Calculated properties

## silicon carbide (P6_3mc), knocked-on silicon atom, polytype 4H, PKA site: one of the inequivalent sites, coordination: 4 C, cell: 192 atoms, 0 K, recoil angle: ~3° to [0001] and 3° to a bonded neighbor's direction, impact parameter: 0.1 Å to C at 1.9 Å along the recoil axis, recoil energy: 61.6 eV, one trajectory
r²SCAN molecular dynamics results
time at which the potential energy reaches its maximum: 63.6 fs
distance between the recoiling atom and its original site at the time of maximum PE: 2.28 Å
minimum C–C distance reached in the cell: 1.20 Å
C–Si distance of closest approach in the simulation cell: 1.06 Å
minimum Si–Si distance reached in the cell: 1.83 Å

## InGaZnO4, recoiling O atom, layered, Ga/Zn-ordered structure, axes b < a < c, bonded to 2 Ga and 2 Zn, 182-atom cell at 0 K, kicked along [0.54 1 0.46], 52° from pointing at a bonded neighbour, on a line that passes 1.1 Å from the In atom 4.6 Å ahead, one trajectory after a recoil of 14.3 eV
r²SCAN molecular dynamics results
remark: may be off, as a trajectory didn't conserve energy well
time at which the potential energy reaches its maximum: 106.4 fs
distance between the recoiling atom and its original site at the time of maximum PE: 4.16 Å
minimum Ga–Ga distance reached in the cell: 2.83 Å
Ga–In distance of closest approach in the simulation cell: 3.32 Å
Ga–O distance of closest approach in the simulation cell: 1.56 Å
Ga–Zn distance of closest approach in the simulation cell: 2.68 Å

## tungsten diselenide, knocked-on selenium atom, 2H, bonded to 3 W, 150 atoms at 0 K, r2SCAN+rVV10 lattice, kick [-0.11 -0.89 1 -0.55], 104° off bond, 1.2 Å impact parameter with the Se atom 4.9 Å ahead, one run after a 11.9 eV kick
r²SCAN molecular dynamics results
remark: may be off, as a trajectory didn't conserve energy well
time at which the potential energy reaches its maximum: 162.0 fs
distance between the recoiling atom and its original site at the time of maximum PE: 2.93 Å
minimum Se–Se distance reached in the cell: 2.05 Å
Se–W distance of closest approach in the simulation cell: 2.29 Å
minimum W–W distance reached in the cell: 2.90 Å

## gallium nitride (P6_3mc), knocked-on nitrogen atom, wurtzite, PKA bonded to 4 Ga, 192-atom supercell at 0 K, recoil direction [0.45 -1 0.55 0.56], 32° from the direction to a bonded neighbor, impact parameter 1.0 Å with the Ga atom 1.6 Å ahead, single trajectory at a PKA energy of 15.7 eV
r²SCAN molecular dynamics results
time at which the potential energy reaches its maximum: 90.7 fs
distance between the recoiling atom and its original site at the time of maximum PE: 1.98 Å
minimum Ga–Ga distance reached in the cell: 2.48 Å
Ga–N distance of closest approach in the simulation cell: 1.39 Å
minimum N–N distance reached in the cell: 1.30 Å